DFT results

Within PBE, Be3HgS2Te2 (space group R3m) is found to have a wavenumber of the lowest-lying optical phonon at the Brillouin zone centre (negative if imaginary) of 32.31 1/cm.
Within EAM (force field), CoTi2Al (space group R3m) (remark: doubtful: it relaxed to a cell whose proportions differ from the given one's by over 8%; without LO-TO splitting) is found to have a maximum zone-center phonon frequency (no LO-TO splitting) of 301 1/cm.
Within HSE06@PBE, α-berlinite aluminium orthophosphate (-4.5% [11-20] uniaxial strain) is found to have a calculated band gap of 7.7 eV. In experiments on unstrained AlPO4 (phase not stated), the optical gap is 8.1 eV.
HfSi3C2Ge2 (space group P3m1) (P = 6 GPa) was studied in LDA, where its calculated band gap equals 0.0 eV.